DFT results

- ThRu2 in Fd-3m: r²SCAN highest phonon frequency 240 cm-1, mean phonon frequency 109 cm-1, Debye temperature of the mean phonon frequency 210 K, widest phonon gap 0 cm-1, zero point energy 20.4 meV/atom, isochoric specific heat at 298 K 0.168 J/(g K)
- CuAl₅Se₈ (copper aluminum selenide) in F-43m: r²SCAN highest phonon frequency 393 cm-1, highest longitudinal phonon frequency at gamma 393 cm-1, mean phonon frequency 195 cm-1, Debye temperature of the mean phonon frequency 375 K, widest phonon gap 14 cm-1, zero point energy 36.3 meV/atom
- LaMg2H7 in P41212: r²SCAN highest phonon frequency 1324 cm-1, highest longitudinal phonon frequency at gamma 1324 cm-1, mean phonon frequency 727 cm-1, Debye temperature of the mean phonon frequency 1394 K, widest phonon gap 65 cm-1, zero point energy 135.1 meV/atom
- BaCuPO₄F in P2₁2₁2₁: r²SCAN highest phonon frequency 1135 cm-1, highest longitudinal phonon frequency at gamma 1135 cm-1, mean phonon frequency 397 cm-1, Debye temperature of the mean phonon frequency 761 K, widest phonon gap 314 cm-1, zero point energy 73.8 meV/atom